Calculated properties

the reaction MoBr* + H* → Mo* + HBr* on Si-terminated hexagonal MoSi2(10-11) by rev-vdW-DF2 (remark: the saddle is mainly another motion than the bond's breaking) -> Mo-Br distance in the transition state (breaking bond) 4.80 Å, Br-H distance in the transition state (forming bond) 1.46 Å, magnitude of the transition state's imaginary frequency (rigid slab) 159 cm-1, net Bader charge on the adsorbate in the transition state -0.03 e, zero-point correction to the forward barrier -0.04 eV
reaction MoBr4* + Si* → MoBr3* + SiBr* on Si-terminated Mo3Si(110) precovered with 17.7 Si per nm², lateral cell area: 1.35 nm² by rev-vdW-DF2 (remark: the barrier may be too high, as the path starts above the reactants' lowest state; the search may have missed a lower arrangement of the layer; a lower path, on which other bonds change too, may exist; the barrier may be too low, as DFT didn't follow the whole path; DFT didn't follow the whole path) -> Mo-Br distance in the transition state (breaking bond) 2.61 Å, Br-Si distance in the transition state (forming bond) 3.08 Å, magnitude of the transition state's imaginary frequency (rigid slab) 99 cm-1, net Bader charge on the adsorbate in the transition state -0.79 e, zero-point correction to the forward barrier -0.01 eV